We ran r2SCAN on Mo3NiSi4 in R3 and found that its volume is 13.6 Å³/atom. When a (11-26) slab of YbAgSn in No. 187 is calculated with r2SCAN, the work function is 3.65 eV. When ScV3O9 in No. 2 is calculated with r2SCAN+U, the density is 3.72 g/cm³ and the energy above competing phases is 30 meV/atom. When Nd6Ge2RuS14 in No. 143 is calculated with r2SCAN (remark: 4f moments left out), the net moment is 0.00 μB/atom. We ran r2SCAN on HgZn2Al3 in No. 194 and found that its energy of formation is 0.10 eV/atom. We ran r2SCAN on a (001) slab of D022 tantalum trialuminide in No. 139 and found that its surface energy is 2.22 J/m2. When MgAs2O5 in No. 2 is calculated with a learned potential, on slabs that it relaxed and DFT didn't, the mean surface energy of the equilibrium shape, from slabs that a learned potential relaxed and DFT didn't is 0.43 J/m², the share of the equilibrium shape on its main form of face, from slabs that a learned potential relaxed and DFT didn't is 44 %, the flatness of the equilibrium shape, from slabs that a learned potential relaxed and DFT didn't is 1.34, the elongation of the equilibrium shape, from slabs that a learned potential relaxed and DFT didn't is 1.21 and the sphericity of the equilibrium shape, from slabs that a learned potential relaxed and DFT didn't is 0.82. We ran r2SCAN on zinc cyanamide (ZnCN2) in No. 122 and found that its energy of formation is -0.15 eV/atom.